First-principles data

aniline adsorbed on bare monoclinic HfO2(-111) (coverage 0.76 per nm², intact) was studied in r²SCAN+rVV10, where its adsorption energy (negative if bound) equals -1.79 eV.
Within vdW-DF2, dicobalt hexacarbonyl tert-butylacetylene adsorbed on bare Ir(111) (associative (non-dissociative) adsorption at 0.63 nm⁻²) (remark: the same calculation in r2SCAN+rVV10 missed its lab check; at best metastable, as a reacted form is lower in r2SCAN+rVV10) is found to have an adsorption energy (negative if bound) of -0.41 eV.
acetic acid adsorbed on fluorinated monoclinic ZrO2(-111), with 18.0 F per nm² (associative (non-dissociative) adsorption at 0.75 nm⁻²) was studied in r²SCAN+rVV10 (remark: not checked against measurements; the surface is metastable, as it has a lower form; a bond of the surface opens), where its adsorption energy (negative if bound) equals -1.44 eV.
(benzene)(1,3-cyclohexadiene)ruthenium adsorbed on β-Si3N4(0001) with 6.0 F and 6.0 NH per nm² (associative (non-dissociative) adsorption at 0.67 nm⁻²) was studied in RPBE-D3//r²SCAN+rVV10 (remark: not checked against measurements), where its adsorption energy (negative if bound) equals -0.61 eV.
SiCl₄ on Rh(211) was studied in optB88-vdW//rev-vdW-DF2 (remark: the same calculation in rev-vdW-DF2 missed its lab check), where its adsorption energy (negative if bound) equals -0.92 eV and its formation energy (against HCl(g), SiH4(g) and H2(g)) equals -4.17 eV.
adsorption system of SiF₄ on hydroxylated Y₂O₃(111) (bixbyite), 3.1 bridging OH nm^-2 (associative (non-dissociative) adsorption at 0.52 nm⁻²) was studied in r²SCAN+rVV10 (remark: not checked against measurements), where its adsorption energy (negative if bound) equals -2.59 eV.
Within RPBE-D3//r²SCAN+rVV10, BCl₃ adsorbed on bare rutile-phase SnO₂(110) (associative (non-dissociative) adsorption at 0.78 nm⁻²) (remark: not checked against measurements; depends on the slab's thickness; at best metastable, as a reacted form is lower in r2SCAN+rVV10) is found to have an adsorption energy (negative if bound) of -0.49 eV.
Within RPBE//rev-vdW-DF2, Al(N(CH₃)₂)Cl₂ on the Al-terminated γ-TiAl(110) surface (remark: the same calculation in rev-vdW-DF2 missed its lab check) is found to have an adsorption energy (negative if bound) of -1.33 eV and a formation energy (against Al(s), CH4(g), NH3(g), HCl(g) and H2(g)) of -1.31 eV.
Within rev-vdW-DF2, Me3Al on the unpassivated TiN(100) surface (associative (non-dissociative) adsorption at 0.86 nm⁻²) (remark: the same calculation in r2SCAN+rVV10 missed its lab check; counts from the monomer, though the vapour can be largely dimers) is found to have an adsorption energy (negative if bound) of -1.80 eV.
Within RPA@PBEsol//r²SCAN+rVV10, HfCl4 adsorbed on bare anatase TiO2(101) (coverage 0.86 per nm², intact) (remark: not checked against measurements) is found to have an adsorption energy (negative if bound) of -2.30 eV.
cyclo[CH2CH2CH2CHCH] adsorbed on Ru(10-15) was studied in RPBE//rev-vdW-DF2 (remark: the same calculation in rev-vdW-DF2 missed its lab check), where its adsorption energy (negative if bound) equals -0.83 eV and its formation energy (against CH4(g) and H2(g)) equals 4.54 eV.
Within r²SCAN+rVV10, SiMe3(OH) adsorbed on bare Cu(111) (associative (non-dissociative) adsorption at 1.14 nm⁻²) (remark: this method missed its lab check) is found to have an adsorption energy (negative if bound) of -0.74 eV.